{"formula": "amorphous Al2O3 with 7.2×10¹⁴ OH/cm²", "case": "reaction [C11H19O2]* + Mo(CO)6 → [C11H19O2]Mo(CO)5* + CO at a full inhibitor layer of 2,2,6,6-tetramethyl-3,5-heptanedione (enol) (bound by Hthd + OH* → C11H19O2* + H2O; 1.8 per nm²), simulation cell cross-section 1.11 nm²", "xc": "optB88-vdW//r2SCAN+rVV10", "remark": "not checked against measurements; one patch of a glass that a learned potential made; the slab has a lower form", "TS energy relative to separated reactants [eV]": 1.34, "activation barrier from the adsorbed state [eV]": 1.88, "E(adsorbed products) − E(separated reactants) [eV]": 0.72, "ΔE, separated reactants → separated products [eV]": 0.99}